Computed values

| Compound | Symmetry | System | Functional | Remark | Result |
|---|---|---|---|---|---|
| IrLiO₆Pb₂ | R3, No. 146 | substitutional In on the Pb site (site 2 of 2), sublattice concentration 1/8 | DFT (r2SCAN) | - | a 5.556 Å; lattice constant c 13.91 Å; avg. dopant–NN distance (6 neighbors) 2.239 Å; relative change in volume per atom -1.335 % |
| AgCu₃Pd₂ | P4/mmm, No. 123 | - | DFT (r2SCAN) | - | a 3.020 Å; lattice constant c 8.930 Å; calculated density 10.43 g/cm^3; average nearest-neighbour interatomic distance 2.586 Å; minimum interatomic distance 2.569 Å |
| TiAl3-type Pd₃V | - | substitutional Nb on the vanadium site, sublattice concentration 1/8 | DFT (r2SCAN) | - | a 3.868 Å; lattice constant c 7.806 Å; avg. dopant–NN distance (12 neighbors) 2.753 Å; relative change in volume per atom 1.120 % |
| Fr2TlAlF6 | Fm-3m | - | DFT (r2SCAN) | - | a 9.134 Å |
| Hf₂NbS₈Sn | P2/m, No. 10 | substitutional As on the S site (next to 1 Hf and 2 Sn), sublattice concentration 1/16 | r2SCAN+D3(BJ) | - | a 5.903 Å; b lattice parameter 3.576 Å; lattice constant c 12.65 Å; avg. dopant–NN distance (3 neighbors) 2.669 Å; relative change in volume per atom 1.976 % |
| CaNb6Sn6 | P6/mmm | - | DFT (r2SCAN) | - | a 5.789 Å; lattice constant c 9.721 Å |
| silicon carbide | P3m1, No. 156 | substitutional Br on the C site (site 5 of 5), sublattice concentration 1/20 | DFT (r2SCAN) | - | a 3.115 Å; lattice constant c 12.78 Å; avg. dopant–NN distance (4 neighbors) 2.427 Å; relative change in volume per atom 4.052 % |
| Cl₆ReTl₂ | Fm-3m, No. 225 | substitutional Cd on the Tl site, sublattice concentration 1/8 | DFT (r2SCAN) | not the ground state; doubtful | a 9.863 Å |